r²SCAN run on Pb (Fm-3m, cubic), slip by 1/2[110] on (001) finished: slip vector magnitude = 3.532 Å
r²SCAN+rVV10 run on P21/c HfO2 with 6.25% of the cations replaced by Ca, charge-balanced by O vacancies at 3.12% site concentration, fully relaxed, single Hf30Ca2O62 SQS (remark: not checked against measurements) finished: BH = 204 GPa, G_VRH = 94 GPa